Calculated properties

At the HSE06 hybrid DFT level, a (0 1 0)-oriented ZrLi2O3 surface (#65) (9.5 Å slab) shows a conduction band minimum below the vacuum level of 1.66 eV. At the r²SCAN+SOC level, a neutral As-on-Sb antisite (site 1 of 2) in In2Ga2AsSb3 (Amm2) (32-atom cell, from the pure elements) (remark: doubtful: it includes the strain energy of another functional's geometry) shows a formation energy of -0.31 eV. At the DFT (PBEsol) level, CuIr4 (#87) shows a calculated energy gap of 0.00 eV. According to r2SCAN meta-GGA, Ir3YB2 (#191) has a density of states within about 0.4 eV of the Fermi energy of 0.306 states/eV per atom. At the DFT (PBEsol) level, Ti5NbCo6 (Immm) shows a K0 of 200 GPa. At the AM05 level, Bi substituting for Hf in CaLa2HfO6 (R3) (1 in 4) (remark: doubtful: it includes the strain energy of another functional's geometry) shows a substitutional energy of 8.20 eV. According to HSE06 hybrid DFT, a (11-20)-oriented NiAs-type IrSb surface (12.0 Å slab) (remark: doubtful: it includes the strain energy of another functional's geometry) has a surface energy γ of 1.20 J/m². According to HSE06 hybrid DFT, a (11-20)-oriented TlCsO2 surface (#166) (5.3 Å slab) has an average distance from each atom to its closest neighbor of 2.293 Å, a slab thickness d between the centres of the outermost atoms of 4.522 Å and a shortest interatomic distance of 1.992 Å. At the r2SCAN meta-GGA level, the Si_Ga defect (next to 4 Bi and 4 Ga) in BiGa3 (#99) (sublattice concentration 1/24) (remark: doubtful: it relaxed to a cell whose proportions differ from the given one's by over 8%) shows a density of states within about 0.4 eV of the Fermi energy of 0.428 states/eV per atom. According to HSE06 hybrid DFT, H substituting for O in LiNbO3-type MgTiO3 (R3c) (1 in 24) has a lattice constant a of 5.062 Å, a unit cell dimension c of 13.71 Å, an average of the 4 shortest interatomic distances from the doping site of 2.108 Å and a change in cell volume per atom of 0.387 %. At the DFT (PBEsol) level, a (111)-oriented film of Ru3V (thickness ≈ 9 Å, Ir substituted for the outermost Ru) shows an average distance from each atom to its closest neighbor of 2.522 Å, a thickness between the outermost atoms of 6.451 Å and a substituent–host NN distance in the slab of 2.534 Å. At the HSEsol level, the (001) surface of In2Cu2Sn (C2/c) (8.6 Å film) shows a WF of 4.06 eV. At the DFT (PBEsol) level, the Pb_Al defect in Al2GaP2As (#119) (10% Pb-doped) shows a calculated largest eigenvalue gap in the neighborhood of the Fermi level of 1.052 eV and a calculated HOMO-LUMO gap of 0.031 eV. At the DFT-LDA level, a neutral Ca-on-Li antisite (site 2 of 2) in Li2CaPbCl6 (R3) (30-atom cell, from the pure elements) (remark: doubtful: it includes the strain energy of another functional's geometry) shows a formation energy of -0.59 eV. At the DFT-LDA level, a sheet of PtSe2Br2 (C2/m) (1 layer) shows a valence band maximum below the vacuum level of 6.05 eV. According to r2SCAN meta-GGA, a (1 0 1)-oriented Zn3Ni2Rh surface (#123) (8.3 Å slab) has a surface energy γ of 2.17 J/m².